DFT results

crystal; space group; system; functional; remark; result
gas-phase reaction ZrCl3(OEt) → ZrCl3(OH) + C2H4; -; -; transition-state theory on ωB97M(2)//PBE0-D3(BJ); not checked against measurements; "log10 of the high-pressure rate constant in s⁻¹ (200 °C) -14.2; log10 of the high-pressure rate constant in s⁻¹ (300 °C) -9.3; log10 of the high-pressure rate constant in s⁻¹ (400 °C) -5.8"
body-centered cubic molybdenum; -; platinum at a substitutional site; r²SCAN; the same calculation in PBEsol missed its lab check; "relaxation volume -0.4 Å³; slope of the formation energy with tensile biaxial strain in the (110) plane 8 meV/%; slope of the formation energy with tensile strain under uniaxial stress along [100] 4 meV/%"
a-Al₂O₃ (7.2 OH/nm²); -; "reaction O-H* + MoO2Cl2 → O-MoO2Cl* + HCl at a full inhibitor layer of pyridine (bound by pyridine → pyridine*; 0.9 per nm²), in-plane cell area 1.11 nm²"; optB88-vdW//r²SCAN+rVV10; "not checked against measurements; one patch of a glass that a learned potential made; the slab has a lower form"; "transition-state energy (relative to the separated reactants) -0.94 eV; activation barrier (from the adsorbed state) 0.80 eV; reaction energy (from the separated reactants to the separated products) -1.06 eV"
gaseous CoCl(tmeda); -; name: chloro(tetramethylethylenediamine)cobalt; binary-encounter-Bethe (BEB) theory on Hartree-Fock orbitals with an ωB97M-V threshold; "not checked against measurements; its ionization threshold is unsure; Hartree-Fock's electronic state may differ from DFT's"; "total electron-impact ionization cross section at 8 eV 0.575 Å²; total electron-impact ionization cross section at 10 eV 1.02 Å²; total electron-impact ionization cross section at 12 eV 2.05 Å²; total electron-impact ionization cross section at 15 eV 4.03 Å²; total electron-impact ionization cross section at 20 eV 8.74 Å²; total electron-impact ionization cross section at 30 eV 16.4 Å²"
amorphous In-Ga-Zn oxide (In:Ga:Zn = 1:3:6); -; "Zn atom (bonded to 4 O; 2.70 Å from the defect) at interstitial H (charge +1; as a hydroxyl; nearest metals Zn at 2.5 Å, Zn at 2.7 Å, In at 2.7 Å, Zn at 2.7 Å and Ga at 2.8 Å)"; HSE06 on r²SCAN geometries; "such values missed their lab check; a learned potential made the glass; includes a lasting rearrangement of the glass"; quadrupole coupling C_Q of ⁶⁷Zn -22.7 MHz
a single Ru adatom at an A step (with a square microfacet), with Al in every third site of its edge, of Ru(0001); -; -; transition-state theory on PBEsol; "the same calculation in r2SCAN+rVV10 missed its lab check on barriers; the added element's arrangement is assumed"; "rate per path of hopping along the step's foot (25 °C) 2.1e-14 s⁻¹; rate per path of hopping along the step's foot (100 °C) 4.3e-09 s⁻¹; rate per path of hopping along the step's foot (250 °C) 0.0048 s⁻¹; rate per path of hopping along the step's foot (400 °C) 11 s⁻¹"
substrate-free brookite-type TiO₂ film ((100) orientation, 6 cation layers); -; indexed with a = 9.2 Å, b = 5.4 Å, c = 5.1 Å, coverage of 3 H₂O per 28 Å² on each surface; LDA on r²SCAN+rVV10 geometries; "not checked against measurements; some molecules are loosely bound and turn easily; sensitive to the arrangement of H"; magnitude of the difference between its faces' vacuum levels 0.02 eV
Ca-alloyed RP Sr₃Ti₂O₇ (1 Sr → Ca per 2 f.u.); -; stress-free, space group P1, the ideal Ruddlesden-Popper cell's axes a ≤ b; r²SCAN+rVV10; "this method missed its lab check; the cell is polar, so this may be a frozen ferroelectric's response"; "soft-mode frequency along a 107 cm-1; soft-mode frequency along b 142 cm-1; soft-mode frequency along c 204 cm-1; soft-mode share of the ionic permittivity along a 0.28; soft-mode share of the ionic permittivity along b 0.55; soft-mode share of the ionic permittivity along c 0.25"
Si₃₆N₂₂C₂₈H₅₄ model of a-SiCN:H at 39 at% H; -; reaction Si-N + NH3 → Si-NH2 + H-N of one molecule with one Si-N bond, single representative site, d(Si–N) = 1.72 Å, attacked Si coordination: 2 N + 2 C, leaving N coordination: 3 Si, ∠Si–N–Si = 113° and 121° to the breaking bond; r²SCAN on r²SCAN+rVV10 geometries; "not checked against measurements; the glass is a bond-switching model"; energy of the molecule beside the bond before it reacts (relative to the free gas and the empty glass) -0.23 eV
fcc Ir(111) with one adsorbed C atom per cell; -; 102 Å² surface cell; PBEsol+SOC + Boltzmann transport; the same calculation in r2SCAN missed its lab check; "diffuseness 1 - p of electron scattering (share of drift momentum lost, 0 if specular) 0.675; added resistivity times thickness per surface of a thick film 4.21 μΩ cm nm; diffuse-scattering cross-section per defect 18.4 Å²; rise in resistivity times thickness over the clean surface's, scaled to one defect per nm² 1.15 μΩ cm nm"
cubic HfN (hafnium(III) nitride); Fm3̄m; Al solute, chemical potentials bounded by the elemental phases or spontaneous vacancy formation, competing compounds not considered; r²SCAN; not checked against measurements; "equilibrium activation energy of diffusion as an interstitial, from its most stable site (Hf-rich) 9.81 eV; equilibrium activation energy of diffusion as an interstitial, from its most stable site (N-rich) 10.70 eV"
reaction Cu(P(CH3)3)(Cp)* → Cu(P(CH3)3)* + (Cp)* on Al-terminated θ-CuAl2(001); -; -; rev-vdW-DF2; this method puts whole depositions too far uphill; reaction energy (each species adsorbed separately) -0.89 eV
the gas-phase reaction Ni(EtCp)2 → Ni(EtCp) + EtCp; -; -; ωB97M(2)//PBE0-D3(BJ); not checked against measurements; reaction enthalpy at 298 K 369.3 kJ/mol
hexagonal WC (tungsten monocarbide); P6̄m2; silicon on the tungsten site, chemical potentials bounded by the elemental phases or spontaneous vacancy formation, competing compounds not considered; RPBE on r²SCAN geometries; not checked against measurements; "solution energy (W-rich, Si from bulk Si) 4.19 eV; solution energy (C-rich, Si from bulk Si) 3.79 eV"
aqueous cleavage of the Si-O bond of SiF3-OB(OH)3⁻ (a cluster model of borosilicate glass) by HF with H3O⁺; -; 3 extra explicit H2O, [preassociated etchant] = 1 M, associative mechanism; r²SCAN-D4/SMD//B3LYP-D4; this method missed its lab check; "Gibbs energy of the reactant complex relative to the separated reactants (25 °C) -23.8 kJ/mol; Gibbs energy of the first transition state relative to the separated reactants (Si-F forms and H transfer, 25 °C) -5.5 kJ/mol; Gibbs energy of the first intermediate relative to the separated reactants (adduct, 25 °C) -43.6 kJ/mol; Gibbs energy of the second intermediate relative to the separated reactants (adduct, 25 °C) -32.1 kJ/mol; Gibbs energy of the third transition state relative to the separated reactants (Si-O forms, 25 °C) -14.1 kJ/mol; Gibbs energy of the third intermediate relative to the separated reactants (adduct, 25 °C) -43.0 kJ/mol"
Cl⁺ fragment ion production via e⁻ + TiH₂Cl₂ → TiH₂Cl + Cl⁺ + 2e⁻ in the gas phase; -; -; ωB97M-V//ωB97X-D3(BJ); not checked against measurements; thermochemical threshold energy at 0 K 17.20 eV
Sc-doped anatase TiO₂ (3 Sc substituting for Ti and 1 interstitial Sc per 12 formula units); -; lowest-energy configuration found, zero stress; r²SCAN+rVV10; "this method missed its lab check; the rutile cell can't hold a distortion that may lower it; these methods wrongly put other TiO2 phases below rutile"; energy relative to the rutile phase -50.5 meV per formula unit
elementary step *SiN → *N + *Si on the Al-terminated (110) surface of Al₃Ta; -; -; optB88-vdW//rev-vdW-DF2; not checked against measurements; reaction energy (each species adsorbed separately) 0.92 eV
the aqueous cleavage of the Si-N bond of SiCl(OH)2-NHSiH3 (a cluster model of nitride with leftover Cl) by water; -; 3 further explicit waters, in pure water, associative path; ωB97M-V/C-PCM//B3LYP-D4; this method missed its lab check; Gibbs energy of the product complex relative to the separated reactants (25 °C) -19.3 kJ/mol
rutile TiO2 with 2 Ga for Ti and 1 O vacancy in 8 formula units; -; lowest arrangement found, (001) film at 0% biaxial strain, space group Cm; LDA; not checked against measurements; "strain energy relative to the stress-free cell 0.0 meV per formula unit; mean in-plane stress (positive if tensile) 0.0 GPa"
gaseous Mo(CO)(NO); -; name: carbonyl(nitrosyl)molybdenum; CCSD(T)//ωB97X-D3(BJ); "not checked against measurements; a ground state's spin is unsure; spin-contaminated"; "vertical ionization energy 7.47 eV; adiabatic ionization energy 7.23 eV; vertical electron affinity 1.39 eV; adiabatic electron affinity 1.47 eV"
gaseous Zr(OiPr)4; -; name: tetraisopropoxozirconium; binary-encounter-Bethe (BEB) theory on Hartree-Fock orbitals with an ωB97M-V threshold; "not checked against measurements; Hartree-Fock's electronic state may differ from DFT's"; "total electron-impact ionization cross section at 70 eV 41.2 Å²; total electron-impact ionization cross section at 100 eV 40.9 Å²; total electron-impact ionization cross section at 200 eV 33.3 Å²; total electron-impact ionization cross section at 500 eV 19.9 Å²; total electron-impact ionization cross section at 1000 eV 12.1 Å²"
hydrogen interstitial (H_i) in amorphous In₂O₃; -; average of all samples; HSE06 (relaxed in HSE06); "a learned potential made the glass; the activation energy is too high, to judge by measurements"; long-range migration barrier from the deepest site (charge +1) 1.33 eV
clean C54-TiSi₂(001) surface; -; "reaction MoO2Cl2 → MoO2Cl* + Cl* at a full inhibitor layer of pyridine (bound by pyridine → C5H4N* + H*; 3.8 per nm²), less one molecule per cell,, in-plane cell area 1.57 nm²"; rev-vdW-DF2//r²SCAN+rVV10; "not checked against measurements; from a constrained structure, not a true saddle; the slab has a lower form"; transition-state energy (relative to the separated reactants) -4.50 eV